Q: What does r2SCAN+rVV10 give for a ZrSeS/PtSeTe heterobilayer (remark: unreliable, as it has next to no gap)?
A: The E_b is 14.3 meV Å⁻², the separation between the two sheets is 3.51 Å and the interfacial dipole is 0.251 eV.

Task: estimate the r2SCAN+rVV10 result for HfNI on InSe.
Answer: E_b 13.3 meV Å⁻², separation between the two sheets 3.64 Å and interfacial dipole -0.101 eV

Q: What does r2SCAN+rVV10 give for a BiTeCl/SnSe2 heterobilayer?
A: The E_b is 10.3 meV Å⁻², the separation between the two sheets is 3.32 Å and the interfacial dipole is -0.0176 eV.

Q: What does r2SCAN+rVV10 give for a CF/HfS2 heterobilayer?
A: The E_b is 13.3 meV Å⁻², the separation between the two sheets is 2.97 Å and the interfacial dipole is -0.0654 eV.

Q: What does r2SCAN+rVV10 give for Bi2Te3 on MoO3 (remark: unreliable, as it has next to no gap)?
A: The E_b is 11.4 meV Å⁻² and the separation between the two sheets is 3.10 Å.

Q: What does r2SCAN+rVV10 give for an arsenene/HfNI heterobilayer?
A: The E_b is 13.1 meV Å⁻², the separation between the two sheets is 3.76 Å and the interfacial dipole is 0.145 eV.

Task: estimate the r2SCAN+rVV10 result for an AlOCl/BiClTe heterobilayer.
Answer: E_b 9.85 meV Å⁻², separation between the two sheets 3.62 Å and interfacial dipole -0.0895 eV

Q: What does r2SCAN+rVV10 give for a BiI3/WSe2 heterobilayer?
A: The E_b is 12.2 meV Å⁻², the separation between the two sheets is 3.66 Å and the interfacial dipole is -0.0240 eV.

Q: What does r2SCAN+rVV10 give for a BiOCl/PtTeSe heterobilayer?
A: The E_b is 12.5 meV Å⁻², the separation between the two sheets is 3.39 Å and the interfacial dipole is -0.0711 eV.

Q: What does r2SCAN+rVV10 give for a PbO/GaSe heterobilayer?
A: The E_b is 10.5 meV Å⁻², the separation between the two sheets is 3.78 Å and the interfacial dipole is -0.0563 eV.

Q: What does r2SCAN+rVV10 give for a ZrSSe/HfNI heterobilayer?
A: The E_b is 14.7 meV Å⁻², the separation between the two sheets is 3.60 Å and the interfacial dipole is 0.140 eV.

Task: estimate the r2SCAN+rVV10 result for TiNBr on HfSe3 (remark: unreliable, as it has next to no gap).
Answer: E_b 13.1 meV Å⁻², separation between the two sheets 3.51 Å and interfacial dipole -0.0189 eV

Q: What does r2SCAN+rVV10 give for phosphorene on BiTeBr (remark: unreliable, as it has next to no gap)?
A: The E_b is 12.8 meV Å⁻², the separation between the two sheets is 3.44 Å and the interfacial dipole is 0.000900 eV.

Q: What does r2SCAN+rVV10 give for a phosphorene/In2Se3-tet heterobilayer?
A: The E_b is 15.0 meV Å⁻², the separation between the two sheets is 3.49 Å and the interfacial dipole is 0.0536 eV.

Task: estimate the r2SCAN+rVV10 result for a LaOI/WS2 heterobilayer.
Answer: E_b 13.1 meV Å⁻², separation between the two sheets 3.61 Å and interfacial dipole -0.0738 eV

Task: estimate the r2SCAN+rVV10 result for a Mg(OH)2/SnSe2 heterobilayer (remark: unreliable, as it has next to no gap).
Answer: E_b 12.7 meV Å⁻², separation between the two sheets 2.48 Å and interfacial dipole -0.511 eV